First-principles data

hydroxyl-covered (0001) face of alpha-Al$_2$O$_3$ bearing 15.3 bridged OH groups per square nanometre, surface O atom (bonded to H and 2 Al, and to W of the adsorbate; 0.1 Å above the adsorbate-free surface's top heavy atom) beside the adsorbed product of the step O-H* + O-WCl4* → (O)2WCl3* + HCl (earlier: WCl5 binds at O-H and loses Cl as HCl), surface coverage 0.73 nm⁻² by HSE06 ΔSCF on r2SCAN+rVV10 geometries (remark: its lab check passed, but had no case like this; the product may have lower forms) => binding energy E$_b$ of the oxygen 1s level with respect to the vacuum level of the surface without adsorbates (calibrated to one measured line) 536.53 eV, O 1s core-level shift with respect to the substrate line 2.38 eV
the gas-phase dissociative ionization e⁻ + Mg(tBu)2 → Mg(tBu) + tBu⁺ + 2 e⁻ by r2SCAN-D4//ωB97X-D3(BJ) (remark: not checked against measurements) => thermodynamic threshold (T = 0 K) 8.35 eV
SiH$_3$N(CH$_3$)$_2$* → SiH$_2$N(CH$_3$)$_2$* + H* on Si-terminated Mo$_3$Si(110) with 8.9 Si/nm² preadsorbed, supercell area of 1.35 nm² by harmonic transition-state theory on r2SCAN+rVV10//rev-vdW-DF2 (remark: the same calculation in rev-vdW-DF2 missed its lab check on clean surfaces' barriers; may be too fast, as any rise to the separated fragments isn't counted) => log10 of the forward rate coefficient in s⁻¹ at 200 °C 8.5, log10 of the forward rate coefficient in s⁻¹ at 300 °C 9.1, log10 of the forward rate coefficient in s⁻¹ at 400 °C 9.6, log10 of the reaction probability per incident gas molecule at 300 °C -0.2
amorphous phase of In-Ga-Zn-O with 1:3:2 cation stoichiometry, Ga atom (bonded to 4 O; 3.85 Å from the defect) at an O vacancy (charge 0; the missing O was bonded to 2 In and 2 Zn; nearest metals Zn at 1.4 Å, In at 1.8 Å, Zn at 2.3 Å, In at 3.1 Å and Zn at 3.2 Å) by r2SCAN (remark: not checked against measurements; a learned potential made the glass; with the core hole its sign may differ) => initial-state chemical shift of the Ga 1s binding energy from its mean in the defect-free film 0.20 eV, initial-state Ga 1s core-level binding energy shift relative to the same atom in the defect-free structure 0.10 eV
amorphous In-Ga-Zn oxide (In:Ga:Zn = 3:1:1), O atom (bonded to 3 In and 1 Ga; 3.10 Å from the defect) at an O vacancy (charge +2; the missing O was bonded to 2 In and 2 Zn; nearest metals Zn at 2.2 Å, In at 2.5 Å, Zn at 2.6 Å, In at 2.7 Å and Zn at 3.6 Å) by HSE06 on r2SCAN geometries (remark: such values missed their lab check; a learned potential made the glass) => ¹⁷O quadrupole coupling C_Q (eQV_zz/h) 4.80 MHz
H-terminated Si(110) surface, one H atop each top Si atom, after I substitution of 9.6 H nm⁻², reaction H(surface) + HI(g) → I(surface) + H2(g), 1.25 nm² supercell by RPBE//r2SCAN+rVV10 (remark: r2SCAN+rVV10 missed its lab check on metals; a rebuilt layer, which a real surface needn't reach) => avg. reaction energy, zero to current coverage -0.03 eV, mean differential reaction energy over the coverage step from 7.2 per nm² to this coverage 0.62 eV
scission of the germanium–oxygen bond in Ge(OH)$_3$-OSiH$_3$ (a molecular model for the oxide of SiGe) by H$_3$PO$_4$ in water, explicit solvation by 2 further H2O, 1 mol dm⁻³ etchant, by an associative mechanism by r2SCAN-D4/SMD//B3LYP-D4 (remark: this method missed its lab check) => relative Gibbs energy of the pre-reactive complex (25 °C, separated reactants as zero) 12.7 kJ mol⁻¹, ΔG of TS1 for Ge-O bond formation at 25 °C with respect to the separate reactants 16.7 kJ mol⁻¹, Gibbs free energy at 25 °C of adduct intermediate Int1 referenced to the infinitely separated reactants 1.6 kJ mol⁻¹, Gibbs free energy change from the separated reactants to the second intermediate, an adduct, at 25 °C 30.3 kJ mol⁻¹, Gibbs free energy of TS3 (Ge-O bond cleavage) relative to the separated reactants at 25 °C 35.6 kJ mol⁻¹, G(product complex) − G(separated reactants) at 25 °C 9.6 kJ mol⁻¹
β-Si$_3$N$_4$(0001) with surface densities of 6.0 nm⁻² for NH$_2$ and 6.0 nm⁻² for NH, band of the antisymmetric C-H stretch of CH3 bonded to N (the higher in wavenumber of 2 such; 2 modes per cell) at the reacting site after the step N-Hf(NH2)(NMe2)2* + NH3 → N-Hf(NH2)2(NMe2)* + HNMe2 (earlier: Hf(NMe2)4 binds at N-H and loses NMe2 as HNMe2, then NH3 replaces the grafted group's NMe2 with NH2, releasing HNMe2), 1.5 nm² surface cell by rev-vdW-DF2 (remark: the product may have lower forms) => bond length averaged over the stretching bonds 1.103 Å
monoclinic HfO2 (space group P21/c), La on Hf's site next to W on Hf's site, charge -2, spin 3/2, about C1 symmetry, nucleus: Hf with 7 O at 2.04 to 2.23 Å, 3.35 Å from the atom with the most spin by HSE06 => atomic spin population (Voronoi partitioning) 0.007 electrons, atomic d spin population ρ$_d$ (PAW sphere) 0.005 electrons
CH$_3$OH adsorbate on Ru(10$\bar{1}$5) with a preadsorbed Me-amd density of 2.4 nm⁻², 1.69 nm² cell, Me-amd: N,N'-dimethylacetamidinate by rev-vdW-DF2 => shortest interfacial O–Ru bond, adsorbate O to surface Ru 2.33 Å, longest C-H bond length in the adsorbate 1.11 Å, internal C-O bond length of the adsorbate 1.44 Å, internal O-H bond length of the adsorbate 0.99 Å
O vacancy near the amorphous HfO$_2$/amorphous Al$_2$O$_3$ interface, 1.9 Å from interface 1 on the amorphous Al$_2$O$_3$ side by r2SCAN (remark: one site in one model; a lower structure may be missing; the same calculation in HSE06 missed its lab check) => Fermi level above the amorphous HfO$_2$ VBM at which charge states +2 and 0 have equal formation energy 3.12 eV
ordered Hf$_{0.5}$Zr$_{0.5}$O$_2$ (space group Pc), vacancy–tantalum defect pair (VHf–TaHf), polar orthorhombic phase, Hf and Zr in alternate (001) planes, charge -3, atom: Ta with 7 O at 1.97 to 2.19 Å, part of the defect by r2SCAN => Ta Bader charge q (ground state) 2.92 e
surface reaction Ir(acac)(CO)$_2$* -> Ir(CO)$_2$* + acac* on the (211) surface of Ir precovered with 7.7 CO per nm², 1.82 nm² cell, acac: acetylacetonate by harmonic transition-state theory on r2SCAN+rVV10//rev-vdW-DF2 (remark: the same calculation in rev-vdW-DF2 missed its lab check on clean surfaces' barriers; may be too fast, as any rise to the separated fragments isn't counted) => log10 of the reactive sticking coefficient at 300 °C, neglecting site blocking by the layer 0.0
amorphous phase of In-Ga-Zn-O with 1:4:1 cation stoichiometry, O atom (bonded to 1 Ga and 2 Zn; 2.08 Å from the defect) at an O vacancy (charge 0; the missing O was bonded to 3 Ga; nearest metals Ga at 2.2 Å, Ga at 2.3 Å, Ga at 2.3 Å, Zn at 2.8 Å and Ga at 3.1 Å) by HSE06 on r2SCAN geometries (remark: such values missed their lab check; a learned potential made the glass; includes a lasting rearrangement of the glass) => ¹⁷O quadrupole coupling C_Q (eQV_zz/h) 5.59 MHz
oxidation of the Si–Ge bond in the SiGe cluster model SiH$_2$(GeH$_3$)-GeH$_3$ by H$_2$O$_2$ in aqueous solution, 1 further explicit water, etchant at 1 mol/L, one-step oxidation by DLPNO-CCSD(T)/CBS//B3LYP-D4 plus ωB97M-V/SMD solvation (remark: this method missed its lab check; the change with temperature is unreliable; ωB97M-V's barriers for Ge and SiGe are far above those from measured etch rates) => log10 of the reaction rate per bond in 1/s from the Eyring equation at 80 °C with 1 M etchant -10.8
clean Co(0001), C atom (bonded to H and 2 C, and to Co of the surface; one of 4 alike) of intact adsorbed CoCp2, surface coverage 1.19 nm⁻² by PBEsol ΔSCF on r2SCAN+rVV10 geometries (remark: not checked against measurements; partly dissociated, with a bond stretched by over 18%; at best metastable, as a reacted form is lower) => shift in C 1s core ionisation energy (binding energy plus adsorbate-free surface work function) relative to carbon attached to 4 H in CH$_4$ gas -1.84 eV
an O vacancy with added N near the interface of amorphous Al2O3 on amorphous InGaZn4O7, 0.2 Å into the amorphous Al2O3 from interface 1 by HISS (remark: one site in one model; the passivant doesn't stay bonded at the defect; the defect moves or rebonds away from this site; includes a wider rearrangement of the stack; an unsure charge correction; the same calculation in HSE06 missed its lab check) => Fermi level above the amorphous InGaZn$_4$O$_7$ VBM at which charge states +5 and +4 have equal formation energy 1.17 eV
amorphous In-Ga-O with In:Ga = 1:2, O atom (bonded to 3 Ga; 2.55 Å from the defect) at an O vacancy holding one H (charge +1; as H on metal; the missing O was bonded to 1 In and 2 Ga; nearest metals Ga at 1.9 Å, In at 2.2 Å, Ga at 2.3 Å, Ga at 3.1 Å and Ga at 3.7 Å) by HSE06 on r2SCAN geometries (remark: such values missed their lab check; a learned potential made the glass) => ¹⁷O quadrupole coupling C_Q (eQV_zz/h) 5.36 MHz
OH-covered wurtzite ZnO(0001) with 5.6 bridging OH groups per nm², reaction OH* + MeOH → OMe* + H2O (surface group's replacement), 1.08 nm² supercell by ωB97M-V//r2SCAN+rVV10 (remark: not checked against measurements; a barrierless path may exist; the polar slab has an unscreened field; the product isn't quite the equation's; the saddle may be that of another motion) => ΔE‡ (from the adsorbed state) 0.05 eV, transition-state energy relative to the separated reactants -0.89 eV, reverse reaction barrier relative to the adsorbed product state 0.23 eV, E$_a$,overall incl. desorption (largest energy increase from any state to a later one) 1.27 eV
diamond (C), magnesium–beryllium defect pair (MgC–BeC), Q = +1, S = 1/2, point group ~Cs by PBEsol on HSE06 geometries => total net spin on beryllium atoms 0.00 electrons, total net spin on carbon atoms 0.95 electrons, total net spin on magnesium atoms 0.05 electrons
beta-Ga$_2$O$_3$ (space group C2/m), hydrogen–carbon defect pair (H$_\text{i}$–C$_\text{O}$), 3-fold Ga-coordinated O site, mean distance 1.91 Å, total magnetic moment 1 μB for q = 0 and 0 μB for q = -1 by HSE06 + one-dimensional multiphonon theory (remark: one charge is never the lowest (negative U); other routes probably dominate; depends on where the coupling is taken; such values missed their lab check badly, and real capture can be far faster) => electron-capture cross section of the 0 charge state at room temperature, direct multiphonon process 2e-19 cm², electron-capture cross section of the 0 charge state at 150 K, direct multiphonon process 1.8e-19 cm², electron-capture cross section of the 0 charge state at 450 K, direct multiphonon process 2.5e-19 cm², C$_n$ (300 K, direct multiphonon capture, defect charge q = 0 before capture) 4.6e-12 cm³/s, E$_σ$ for electron capture near 300 K, initial charge state q = 0 0.01 eV
interstitial H in amorphous In-Hf-Zn oxide (In:Hf:Zn = 3:1:2), mean over O sites bonded to 2 In + 1 Hf + 1 Zn by r2SCAN (remark: a learned potential made the glass; not checked against measurements) => relative site energy versus the average O site (q = +1) 0.04 eV
rock salt TiC (space group Fm$\bar{3}$m), lithium incorporated on the titanium sublattice (LiTi) by RPBE (remark: not checked against measurements) => relaxation volume ΔV$_{rel}$ 1.0 Å^3, biaxial strain coefficient of the formation energy, (001) plane, tensile strain positive -21 meV/%, strain derivative of the defect formation energy under uniaxial tension along [100] -9 meV/%
post-reaction complex for the gas-phase ligand metathesis NiCl$_2$ + AlI$_3$ → NiClI + AlClI$_2$, triplet electronic state by ωB97X-D3(BJ) (ωB97X-V for some structures) => entropy difference ΔS vs. free reactants (298 K, 1 bar) -150.5 J/(mol K)
amorphous phase of In-Ga-Zn-O with 5:1:6 cation stoichiometry, O atom (bonded to 3 In and 1 Zn; to 3 In without the defect; 2.76 Å from the defect) at an O vacancy holding one H (charge -1; as H on metal; the missing O was bonded to 4 In; nearest metals In at 1.5 Å, In at 2.1 Å, In at 2.2 Å, In at 2.5 Å and Zn at 3.7 Å) by r2SCAN (remark: such values missed their lab check; a learned potential made the glass; it may ionize in a larger cell; metals trap two of the electrons, and in HSE06 such forms are almost never as stable as charge +1) => ¹⁷O quadrupole coupling C_Q (eQV_zz/h) 2.60 MHz, quadrupole asymmetry parameter η 0.11
the reaction BBr3* → BBr2* + Br* on Mo(111) by harmonic transition-state theory on rev-vdW-DF2 (remark: this method missed its lab check on barriers) => base-10 logarithm of the per-site reverse rate constant in s⁻¹ at 300 °C and unit coverages 5.3
4H-SiC, vanadium incorporated on the silicon sublattice paired with boron incorporated on the carbon sublattice, 4H polytype, charge -1, spin 1/2, on the quasi-cubic site of C and the quasi-cubic site of Si, about Cs symmetry, nucleus: C with 3 Si at 1.85 to 1.87 Å and 1 V at 1.97 Å, 1.97 Å from the atom with the most spin by r2SCAN on HSE06 geometries (remark: a mean over unlike nuclei or directions; sensitive to the k-mesh; in a test radical the isotropic part was over 25% off the all-electron value) => A$_{iso}$(¹³C) -17.3 MHz, axial component b of the carbon-13 hyperfine tensor (A∥ = a + 2b) -1.06 MHz
amorphous Ga-Zn-O with Ga:Zn = 2:1, Zn atom (neighbours O at 1.85, 1.90 and 1.95 Å; nearest metal Ga at 2.85 Å; 2.48 Å from the defect) at an O vacancy (charge +2; the missing O was bonded to 2 Ga and 1 Zn; nearest metals Ga at 1.9 Å, Ga at 2.1 Å, Zn at 2.5 Å, Ga at 3.4 Å and Ga at 3.5 Å) by r2SCAN ΔSCF (remark: not checked against measurements; a learned potential made the glass; without the cell's charged background, about 0.2 eV higher per unit of positive charge) => ΔBE(Zn 2p) relative to the Zn mean in the defect-free film 0.77 eV
rhombohedral LaAlO$_3$, cobalt in an interstitial position (Co$_\text{i}$), lowest-energy structure on the migration pathway by PBEsol (remark: rough, as the host's stress is far from linear; a rival form or path lies close; depends on the cell's size; not checked against measurements) => relaxation volume of the defect with charge 0 12.2 Å^3
slab of Pca2_1 Hf$_{0.5}$Zr$_{0.5}$O$_2$(111) in contact on both sides with the (111) surface of short-circuited rhodium electrodes, 6 cation planes thick, ordered alloy, fcc Rh strained to fit the film, abrupt single-domain model, polarization counted from cubic fluorite, with 1/2 O removed and 1/2 F added for each outermost cation at its top interface, polarized toward the top interface by RPBE on r2SCAN+rVV10 geometries (remark: not checked against measurements) => out-of-plane electric field in the film (negative when opposite to the polarization) -0.2 MV/cm
Si$_{30}$B$_8$O$_{72}$ model of borosilicate glass with four B for every 15 Si, one CO2 molecule, at one cell's bottleneck, in a ring of 6 Si, 1 B and 7 O atoms, centred 1.88 Å from the nearest atom of the undisturbed glass, closest contact C to O 2.43 Å by transition-state theory on r2SCAN+rVV10 (remark: not checked against measurements; the glass is a bond-switching model; may hold only below about 10^4 Pa; uncertain by an order of magnitude or more; a real film may be far more permeable) => log10(P in mol/m/s/Pa) for the given cell, dilute-gas regime, 25 °C -33.6
amorphous phase of In-Ga-Zn-O with 2:3:1 cation stoichiometry, 102 O atoms, quenched structure 8, no defects by r2SCAN with semicore states (remark: such values missed their lab check; a learned potential made the glass) => average magnitude of the ¹⁷O quadrupole coupling constant C_Q over all O atoms 4.23 MHz, ⟨abs(C_Q)⟩ of ¹⁷O over the 63 sites with 3 metal–O bonds each 5.03 MHz, ⟨abs(C_Q)⟩ of ¹⁷O over the 39 sites with 4 metal–O bonds each 2.95 MHz